Computed values

substitutional C on an O site with added F near the amorphous Al₂O₃/amorphous InGaZnO₄ interface (1.2 angstroms inside the InGaZnO₄ (amorphous) from interface 1) was studied in HSE06 (remark: one site in one model; includes a wider rearrangement of the stack; an unsure charge correction; its depth differs with its charge; not checked against measurements), where its E_b(F) referenced to F interstitial 6.3 Å inside a-InGaZnO₄, bound > 0, E_F = E_V of a-InGaZnO₄ equals 1.13 eV, its F binding energy relative to interstitial F 6.3 Å into a-InGaZnO₄, positive if bound, E_F at midgap of a-InGaZnO₄ equals 1.13 eV and its F dissociation energy to interstitial F 6.3 Å into a-InGaZnO₄, E_F at the CBM of a-InGaZnO₄ equals 1.04 eV.
Within r²SCAN+rVV10//rev-vdW-DF2, SiH2CH3 adsorbed on Si-terminated tetragonal WSi2(112) precovered with 8.0 Cl per nm² (1.24 nm² cell) (remark: the same calculation in rev-vdW-DF2 missed its lab check on clean surfaces; the surface itself rearranges; the layer rearranges into a higher form than its reference, and a lower one may exist; the layer has a lower arrangement that the search missed; may include a further rebuilding of the surface) is found to have a formation energy relative to CH₄(g), SiH₄(g) and H₂(g) of 0.03 eV.
Within rev-vdW-DF2, free-standing single layer of 1T-PtS₂ with one adsorbed platinum atom is found to have a charge state with the lowest formation energy at midgap E_F of 0.00 e.
Within r2SCAN, a metal with a share of the trapped electrons at an O vacancy holding one H (charge -1; with two electrons trapped on metals) in a-In-Zn-O (cation ratio In:Zn = 2:1) (remark: such values missed their lab check, which had only other elements; a learned potential made the glass; most sites may ionize in a larger cell; some sites aren't minima in HSE06; some sites include a lasting rearrangement of the glass; most sites are probably less stable than at charge +1) is found to have a site-averaged magnitude of C_Q for ¹¹⁵In (32 sites with In in that position) of 237 MHz, a smallest absolute ¹¹⁵In quadrupole coupling constant C_Q among 32 sites where the atom is In of 100 MHz, a max abs(C_Q) for ¹¹⁵In over 32 sites where that atom is In of 493 MHz, a standard deviation (1σ) of the magnitude of the ¹¹⁵In quadrupolar coupling constant C_Q over 32 In sites of 89 MHz, a ¹¹⁵In NMR quadrupolar coupling magnitude abs(C_Q), averaged over the 5 sites with 3 In–O bonds each of 312 MHz and a mean magnitude of the nuclear quadrupole coupling constant C_Q of ¹¹⁵In over the 8 sites bonded to 3 O and 1 H of 230 MHz.
the gas-phase dissociative ionization of WOCl₄(thf) forming atomic O⁺ and the neutral THF adduct WCl₄(thf) plus 2 e⁻ (thf: tetrahydrofuran) was studied in PBE0-D3(BJ)//ωB97X-D3(BJ) (remark: not checked against measurements), where its thermochemical onset at 0 K equals 19.61 eV.
Within r²SCAN+rVV10, XeF2 adsorbed on fluorinated bixbyite In2O3(111), with 3.4 bridging F per nm² (coverage 0.56 per nm², intact) (remark: not checked against measurements; at best metastable, as a reacted form is lower in r2SCAN+rVV10) is found to have a binding energy to the surface (negative if bound) of -0.87 eV.
interstitial O near the interface of SiO2 on Si0.75Ge0.25(001) strained to Si (0.8 Å into the Si0.75Ge0.25 from interface 2, bonded to 2 Si at charge 0, bonded to 2 Si at charge -2, Fermi level at the VBM of Si0.75Ge0.25, against O2 molecules) was studied in HSE06 (remark: one site in one model; its rebonding leaves an atom further out short of a bond; not checked against measurements), where its E_f (q = -1) equals 0.29 eV and its E_f (q = -2) equals 0.71 eV.
A Ga atom (bonded to 4 O; 3.05 Å from the defect) at an O vacancy holding two H (charge +2; as one H on metal and a hydroxyl; the missing O was bonded to 1 Ga and 2 Zn; nearest metals Ga at 1.7 Å, Zn at 2.1 Å, Zn at 2.1 Å, Zn at 2.9 Å and Zn at 3.8 Å) in a-Ga-Zn-O (cation ratio Ga:Zn = 1:1) was studied in HSE06 on r²SCAN geometries (remark: such values missed their lab check; a learned potential made the glass), where its ⁷¹Ga quadrupolar coupling constant C_Q equals 11.7 MHz.
Within r²SCAN + one-dimensional multiphonon theory with HSE06 coupling, the phosphorus–vacancy complex (PN–VGa) in wurtzite GaN [P6₃mc, no. 186] (μ_tot(q = -2) = 1 μB, μ_tot(q = -3) = 0 μB) (remark: the same atoms are lower as another defect; one charge would lose its carrier to a band; such values missed their lab check badly, and real capture can be far faster) is found to have an electron capture cross section by direct multiphonon emission at 300 K for the defect in charge state -2 of 1.6e-22 cm².
the aqueous equilibrium [Mn(H2O)6]³⁺ + C6H5O7³⁻ ⇌ [Mn(C6H5O7)(H2O)3] + 3 H2O (ligand, in any protonation state: citrate) was studied in ωB97M-V/C-PCM//B3LYP-D4 with no outer waters (remark: the same calculation in ωB97M-V/SMD missed its lab check), where its common logarithm of the equilibrium binding constant at 25 °C equals 64.4.
pyrrole adsorbed on bare monoclinic HfO2(-111) (molecular adsorbate, areal density 0.76 nm⁻²) was studied in r²SCAN+rVV10, where its energy cost of deforming the surface to its adsorbed geometry equals 0.30 eV, its E_def(adsorbate) equals 0.11 eV, its interaction energy of the deformed adsorbate and surface equals -1.75 eV and its ΔE_c,nl on adsorption (nonlocal dispersion term) equals -0.45 eV.
the gas-phase dissociation Ti(OMe)3(OSiMe3)⁺ → Ti(OMe)3⁺ + OSiMe3 was studied in ωB97M-V//ωB97X-D3(BJ) (remark: not checked against measurements), where its ΔE of dissociation at 0 K equals 2.73 eV.
the reaction MoHCp(CO)3* → MoH(CO)3* + (Cp)* on Mo(110) precovered with 9.1 CO per nm² (supercell area of 1.75 nm²) was studied in r²SCAN+rVV10//rev-vdW-DF2 (remark: the same calculation in rev-vdW-DF2 missed its lab check on clean surfaces' barriers; only an estimate, as no saddle converged; the clean surface's value is doubtful), where its transition-state energy relative to that on the clean surface, both referenced to the gas phase equals 4.20 eV.
Ga on As's site next to S on As's site in zinc-blende GaAs [F-43m] (charge -1, Cs symmetry) was studied in r2SCAN, where its ⟨d(S–Ga)⟩ (defect S, 3 neighbors, 64-site cell, 1 k-point) equals 2.459 angstrom and its total magnetic moment (spin contribution) equals 0 Bohr magnetons.
Within rev-vdW-DF2, an ordered monolayer of the sulfonic acid C12H26O3S (R-SO3H → RSO3* + ½ H2, R = dodecyl) on clean Ag(111) (grafting density 4.63 molecules/nm², 1 per simulation cell) is found to have a number of gauche defects in the chains of 0 per cell, a mean count of surface attachment bonds of 3 per molecule and a mean d(O_mol–Ag_surf) of 2.31 angstrom.
the splitting of the silicon–chlorine bond of Si(SiH₃)₃–Cl (a cluster mimicking silicon etched with a halogen) by OH⁻ in water (etchant 1 mol dm⁻³, 1 additional explicit solvent water, direct route with no adduct) was studied in LC-ωPBE-D3(BJ)/SMD//B3LYP-D4 (remark: this method missed its lab check; rough, as its top isn't a saddle; with so few waters the barrier may be far off), where its Gibbs free energy barrier at 25 °C (largest rise from the reactants or any preceding minimum) equals 32.1 kJ mol⁻¹ and its log10 of the reaction rate per bond in 1/s from the Eyring equation at 25 °C with 1 M etchant equals 7.2.